Task: estimate the r²SCAN+rVV10//rev-vdW-DF2 result for CH3C(CH)OH(ads) → CH2C(CH)OH(ads) + H(ads) on the Ru(10-15) surface (remark: not checked against measurements).
Answer: ΔE_rxn (species adsorbed separately) -0.37 eV